Simulation summary

With r²SCAN + spin-orbit coupling, we obtain for CaPb3 (#221) (remark: The undoped crystal's own electrons and holes change the coefficient by 10 μV/K or more up to 10²⁰ per cm³ at 300 K, up to 10²¹ at 600 K and up to 10²¹ at 900 K, and the second set's often at heavier doping and lower temperature too. Those values, of which some even have their sign reversed, hang on the overlap, and on giving electrons and holes the same relaxation time. r2SCAN can close a real gap. HSE06 gives these bands no gap) an intrinsic carrier conc. (T = 300 K) of 1.1e+21 per cm³, an intrinsic carrier conc. (T = 600 K) of 1.1e+21 per cm³ and an intrinsic carrier conc. (T = 900 K) of 1.3e+21 per cm³.
With r²SCAN + spin-orbit coupling, we obtain for TlDyS2 (R-3m) an intrinsic carrier conc. (T = 900 K) of 3.4e+15 per cm³.
With r²SCAN + spin-orbit coupling, we obtain for A15 Ta3Sb (remark: The undoped crystal's own electrons and holes change the coefficient by 10 μV/K or more up to 10²¹ per cm³ at 300 K, up to 10²¹ at 600 K and up to 10²¹ at 900 K, and the second set's often at heavier doping and lower temperature too. Those values hang on the overlap, and on giving electrons and holes the same relaxation time. HSE06 gives these bands no gap) an intrinsic carrier conc. (T = 300 K) of 6.7e+20 per cm³, an intrinsic carrier conc. (T = 600 K) of 8.1e+20 per cm³ and an intrinsic carrier conc. (T = 900 K) of 1e+21 per cm³.
With r²SCAN + spin-orbit coupling, we obtain for Sr3Si2P4 (C2/c) (remark: The undoped crystal's own electrons and holes change the coefficient by 10 μV/K or more up to 10¹⁸ per cm³ at 900 K, and the second set's often at heavier doping and lower temperature too. Those values hang on the gap, and on giving electrons and holes the same relaxation time. r2SCAN usually makes a gap too narrow. HSE06 gives these bands a gap of 1.56 eV) an intrinsic carrier conc. (T = 600 K) of 1e+15 per cm³ and an intrinsic carrier conc. (T = 900 K) of 1e+17 per cm³.
Calculations on Cu2BeSnTe4 (#82) with HSE06 + spin-orbit coupling yield an intrinsic carrier conc. (T = 300 K) of 1.1e+14 per cm³, an intrinsic carrier conc. (T = 600 K) of 1.1e+17 per cm³ and an intrinsic carrier conc. (T = 900 K) of 1.6e+18 per cm³.
Calculations on CaC6 (R-3m) with r²SCAN + spin-orbit coupling (remark: The undoped crystal's own electrons and holes change the coefficient by 10 μV/K or more up to 10²¹ per cm³ at 300 K, up to 10²¹ at 600 K and up to 10²¹ at 900 K, and the second set's often at heavier doping and lower temperature too. Those values, of which some even have their sign reversed, hang on the overlap, and on giving electrons and holes the same relaxation time. r2SCAN can close a real gap. HSE06 gives these bands no gap) yield an intrinsic carrier conc. (T = 300 K) of 7.9e+21 per cm³, an intrinsic carrier conc. (T = 600 K) of 8e+21 per cm³ and an intrinsic carrier conc. (T = 900 K) of 8e+21 per cm³.
With r²SCAN + spin-orbit coupling, we obtain for ZnMoN2 (#194) (remark: The undoped crystal's own electrons and holes change the coefficient by 10 μV/K or more up to 10¹⁹ per cm³ at 600 K and up to 10¹⁹ at 900 K, and the second set's often at heavier doping and lower temperature too. Those values, of which some even have their sign reversed, hang on the gap, and on giving electrons and holes the same relaxation time. r2SCAN usually makes a gap too narrow. HSE06 gives these bands a gap of 0.98 eV) an intrinsic carrier conc. (T = 300 K) of 3.4e+15 per cm³, an intrinsic carrier conc. (T = 600 K) of 9.6e+17 per cm³ and an intrinsic carrier conc. (T = 900 K) of 8.3e+18 per cm³.
Calculations on Hf2ZrNi4Bi4 (I-42m) with HSE06 + spin-orbit coupling yield an intrinsic carrier conc. (T = 300 K) of 1.4e+14 per cm³, an intrinsic carrier conc. (T = 600 K) of 2.3e+17 per cm³ and an intrinsic carrier conc. (T = 900 K) of 3.9e+18 per cm³.
Calculations on CaPb2UO6 (P21/c) with r²SCAN + spin-orbit coupling yield an intrinsic carrier conc. (T = 900 K) of 3.4e+16 per cm³.
Calculations on BaSnO2 (#14) with r²SCAN + spin-orbit coupling yield an intrinsic carrier conc. (T = 900 K) of 1.7e+15 per cm³.
With r²SCAN + spin-orbit coupling, we obtain for Mg2HgCdSe4 (I-42m) an intrinsic carrier conc. (T = 900 K) of 4.1e+15 per cm³.
With HSE06 + spin-orbit coupling, we obtain for Zr3Sn2S8 (C2/m) an intrinsic carrier conc. (T = 600 K) of 3.2e+15 per cm³ and an intrinsic carrier conc. (T = 900 K) of 2.1e+17 per cm³.
With r²SCAN + spin-orbit coupling, we obtain for CuGeIrS4 (#74) (remark: The undoped crystal's own electrons and holes change the coefficient by 10 μV/K or more up to 10¹⁹ per cm³ at 900 K, and the second set's often at heavier doping and lower temperature too. Those values, of which some even have their sign reversed, hang on the gap, and on giving electrons and holes the same relaxation time. r2SCAN usually makes a gap too narrow. HSE06 gives these bands a gap of 1.37 eV) an intrinsic carrier conc. (T = 600 K) of 4.5e+16 per cm³ and an intrinsic carrier conc. (T = 900 K) of 1.3e+18 per cm³.
Calculations on Sr3LaP3 (#198) with HSE06 + spin-orbit coupling yield an intrinsic carrier conc. (T = 900 K) of 2.6e+15 per cm³.
Calculations on Li6AsS5I (Cc) with r²SCAN + spin-orbit coupling yield an intrinsic carrier conc. (T = 900 K) of 3.2e+15 per cm³.
With r²SCAN + spin-orbit coupling, we obtain for NiPt2Se6 (C2/m) (remark: The undoped crystal's own electrons and holes change the coefficient by 10 μV/K or more up to 10²⁰ per cm³ at 300 K, up to 10²⁰ at 600 K and up to 10²¹ at 900 K, and the second set's often at heavier doping and lower temperature too. Those values, of which some even have their sign reversed, hang on the overlap, and on giving electrons and holes the same relaxation time. r2SCAN can close a real gap. HSE06 gives these bands a gap of 0.11 eV) an intrinsic carrier conc. (T = 300 K) of 1.2e+20 per cm³, an intrinsic carrier conc. (T = 600 K) of 2.3e+20 per cm³ and an intrinsic carrier conc. (T = 900 K) of 3.7e+20 per cm³.
With HSE06 + spin-orbit coupling, we obtain for AgScCr2O8 (I-4m2) an intrinsic carrier conc. (T = 900 K) of 6.8e+15 per cm³.
Calculations on CoAsS (#198) with HSE06 + spin-orbit coupling yield an intrinsic carrier conc. (T = 900 K) of 9.6e+15 per cm³.
With HSE06 + spin-orbit coupling, we obtain for tetragonal TlInSe2 (#140) an intrinsic carrier conc. (T = 600 K) of 4.7e+15 per cm³ and an intrinsic carrier conc. (T = 900 K) of 1.6e+17 per cm³.
With HSE06 + spin-orbit coupling, we obtain for BaPdAs2 (#63) an intrinsic carrier conc. (T = 300 K) of 2.1e+21 per cm³, an intrinsic carrier conc. (T = 600 K) of 2.1e+21 per cm³ and an intrinsic carrier conc. (T = 900 K) of 2.2e+21 per cm³.
With HSE06 + spin-orbit coupling, we obtain for SrZnSbF (#129) an intrinsic carrier conc. (T = 300 K) of 1.2e+16 per cm³, an intrinsic carrier conc. (T = 600 K) of 1e+18 per cm³ and an intrinsic carrier conc. (T = 900 K) of 6.1e+18 per cm³.
Calculations on Cu2InAlSe4 (#82) with r²SCAN + spin-orbit coupling (remark: The undoped crystal's own electrons and holes change the coefficient by 10 μV/K or more up to 10¹⁸ per cm³ at 600 K and up to 10¹⁹ at 900 K, and the second set's often at heavier doping and lower temperature too. Those values, of which some even have their sign reversed, hang on the gap, and on giving electrons and holes the same relaxation time. r2SCAN usually makes a gap too narrow. HSE06 gives these bands a gap of 1.42 eV) yield an intrinsic carrier conc. (T = 600 K) of 4.2e+16 per cm³ and an intrinsic carrier conc. (T = 900 K) of 7.8e+17 per cm³.
With HSE06 + spin-orbit coupling, we obtain for CaAgBi (#194) an intrinsic carrier conc. (T = 300 K) of 1.3e+20 per cm³, an intrinsic carrier conc. (T = 600 K) of 1.4e+20 per cm³ and an intrinsic carrier conc. (T = 900 K) of 1.7e+20 per cm³.
With r²SCAN + spin-orbit coupling, we obtain for Ba3SnO (#74) (remark: The undoped crystal's own electrons and holes change the coefficient by 10 μV/K or more up to 10¹⁹ per cm³ at 300 K, up to 10²⁰ at 600 K and up to 10²⁰ at 900 K, and the second set's often at heavier doping and lower temperature too. Those values hang on the gap, and on giving electrons and holes the same relaxation time. r2SCAN usually makes a gap too narrow. HSE06 gives these bands a gap of 0.02 eV) an intrinsic carrier conc. (T = 300 K) of 6.7e+18 per cm³, an intrinsic carrier conc. (T = 600 K) of 2.4e+19 per cm³ and an intrinsic carrier conc. (T = 900 K) of 5.6e+19 per cm³.
Calculations on AgTaTeO6 (#163) with r²SCAN + spin-orbit coupling (remark: The undoped crystal's own electrons and holes change the coefficient by 10 μV/K or more up to 10¹⁹ per cm³ at 900 K, and the second set's often at heavier doping and lower temperature too. Those values, of which some even have their sign reversed, hang on the gap, and on giving electrons and holes the same relaxation time. r2SCAN usually makes a gap too narrow. HSE06 gives these bands a gap of 2.26 eV) yield an intrinsic carrier conc. (T = 600 K) of 1.1e+16 per cm³ and an intrinsic carrier conc. (T = 900 K) of 6.7e+17 per cm³.
Calculations on Zr2FePdSb2 (#122) with r²SCAN + spin-orbit coupling (remark: The undoped crystal's own electrons and holes change the coefficient by 10 μV/K or more up to 10¹⁸ per cm³ at 600 K and up to 10¹⁹ at 900 K, and the second set's often at heavier doping and lower temperature too. Those values, of which some even have their sign reversed, hang on the gap, and on giving electrons and holes the same relaxation time. HSE06 gives these bands a gap of 1.12 eV) yield an intrinsic carrier conc. (T = 600 K) of 9.3e+16 per cm³ and an intrinsic carrier conc. (T = 900 K) of 2.9e+18 per cm³.
With r²SCAN + spin-orbit coupling, we obtain for ZrSe3 (#11) (remark: The undoped crystal's own electrons and holes change the coefficient by 10 μV/K or more up to 10¹⁸ per cm³ at 600 K and up to 10¹⁹ at 900 K, and the second set's often at heavier doping and lower temperature too. Those values, of which some even have their sign reversed, hang on the gap, and on giving electrons and holes the same relaxation time. r2SCAN usually makes a gap too narrow. HSE06 gives these bands a gap of 0.93 eV) an intrinsic carrier conc. (T = 300 K) of 7.9e+14 per cm³, an intrinsic carrier conc. (T = 600 K) of 5.7e+17 per cm³ and an intrinsic carrier conc. (T = 900 K) of 6.6e+18 per cm³.
Calculations on antiperovskite Sc3InC (Pm-3m) with HSE06 + spin-orbit coupling yield an intrinsic carrier conc. (T = 300 K) of 8.4e+19 per cm³, an intrinsic carrier conc. (T = 600 K) of 1.2e+20 per cm³ and an intrinsic carrier conc. (T = 900 K) of 1.8e+20 per cm³.
Calculations on GaAl2Sb3 (#9) with r²SCAN + spin-orbit coupling (remark: The undoped crystal's own electrons and holes change the coefficient by 10 μV/K or more up to 10¹⁸ per cm³ at 900 K, and the second set's often at heavier doping and lower temperature too. Those values hang on the gap, and on giving electrons and holes the same relaxation time. r2SCAN usually makes a gap too narrow. HSE06 gives these bands a gap of 1.35 eV) yield an intrinsic carrier conc. (T = 600 K) of 1.8e+15 per cm³ and an intrinsic carrier conc. (T = 900 K) of 1.2e+17 per cm³.
Calculations on BaAgScSe2S (#63) with HSE06 + spin-orbit coupling yield an intrinsic carrier conc. (T = 900 K) of 9.2e+14 per cm³.
Calculations on InTe2Se (P21/m) with r²SCAN + spin-orbit coupling (remark: The undoped crystal's own electrons and holes change the coefficient by 10 μV/K or more up to 10²¹ per cm³ at 300 K, up to 10²¹ at 600 K and up to 10²¹ at 900 K, and the second set's often at heavier doping and lower temperature too. Those values, of which some even have their sign reversed, hang on the overlap, and on giving electrons and holes the same relaxation time. r2SCAN can close a real gap) yield an intrinsic carrier conc. (T = 300 K) of 4.5e+21 per cm³, an intrinsic carrier conc. (T = 600 K) of 4.5e+21 per cm³ and an intrinsic carrier conc. (T = 900 K) of 4.5e+21 per cm³.
Calculations on YNbRh2Sb2 (#31) with HSE06 + spin-orbit coupling yield an intrinsic carrier conc. (T = 600 K) of 2.5e+15 per cm³ and an intrinsic carrier conc. (T = 900 K) of 1.9e+17 per cm³.